{"formula": "ordered In0.25Al0.75As", "sg": "P-43m, #215", "case": "platinum interstitial defect (Pt_{i}), ordered phase of the alloy", "xc": "HSE", "remark": "a lower state may be missing; spin-orbit coupling matters here, and is left out; less sure for a partly filled d or f shell; a charge may not be stable; this method missed its lab check", "acceptor ionization energy (-/0) [eV]": 2.11, "(-/0) acceptor level below the conduction band [eV]": 0.04}